{"compound": "amorphous Al3O3N", "system": "reaction Al-O + NH3 → Al-NH2 + H-O of one molecule with one Al-O bond, at one 1.86 Å bond picked as typical, with the attacked Al bonded to 5 O and 1 N, and the leaving O to 3 Al at angles of 129° and 140° to the bond", "method": "r2SCAN+rVV10", "remark": "this method missed its lab check on reaction energies; a learned potential made the glass; other bonds change too; the search is unsure in glasses with a metal; includes a lasting rearrangement of the glass", "free energy of reaction (each gas at 1 bar, 25 °C) [eV]": 3.02, "free energy of reaction (each gas at 1 bar, 400 °C) [eV]": 3.73, "free energy of reaction (each gas at 1 bar, 900 °C) [eV]": 4.64}